Q: What does r2SCAN meta-GGA give for Y3PTe2 (P-3m1)?
A: The electronic DOS in a window of about ±0.2 eV centered on the Fermi energy is 0.437 states/eV per atom, the direction-averaged Drude plasma frequency is 3.737 eV, the intraband plasma frequency ωp (E ∥ ab) is 3.854 eV, the free-carrier plasma energy in the c direction is 3.491 eV, the direction-averaged resistivity scaling figure of merit (ρ0λ) is 21.57 10⁻¹⁶ Ω m² and the ρλ figure of merit for basal-plane transport is 21.34 10⁻¹⁶ Ω m².

Q: What does r²SCAN+D3(BJ) give for BiSSb3Te5 (Pm) (+1.2% uniaxial strain along [001])?
A: The maximum distance from Bi to its first-shell neighbors is 3.144 angstrom and the average lateral strain is -0.226 %.

Task: estimate the HSE06 hybrid DFT result for chalcopyrite Sb2SiZn (-0.5% biaxial strain in the (100) plane).
Answer: calculated energy band gap 1.17 eV

Task: estimate the DFT (PBEsol) result for GeO4Zr (Cmmm).
Answer: hole effective mass (harmonic mean over directions) 1.696 m0, isotropic shear modulus μ (Hill approximation) 107.5 GPa, E_VRH 277.1 GPa, νH 0.288 and vL (polycrystal) 7.983 km s⁻¹

Q: What does DFT-LDA give for Na2CaCl4 (Cmmm)?
A: The conduction-band effective mass is 0.41 m0.

Q: What does OFR2 give for CPb4Si3 (P3m1)?
A: The E_form is 0.70 eV atom⁻¹.

Q: What does DFT-LDA give for AsCa2ClI2Mg (Pm) (remark: doubtful)?
A: The hole effective mass (harmonic mean over directions) is 0.965 m0.

Task: estimate the DFT-LDA result for C3NbTaV (Imm2) (remark: doubtful: it includes the strain energy of another functional's geometry).
Answer: E_form -0.55 eV atom⁻¹